{"compound": "fcc iridium", "space_group": "Fm-3m", "method": "r2SCAN+rVV10", "shear modulus [GPa]": 248, "Young's modulus [GPa]": 615, "experimental value": "shear modulus = 208.88 GPa (A1 (fcc)), Young's modulus = 517 GPa"}
{"compound": "rhombohedral Ba3Sr4O7", "space_group": "R-3m", "method": "r2SCAN+rVV10", "shear modulus [GPa]": 49, "Young's modulus [GPa]": 124}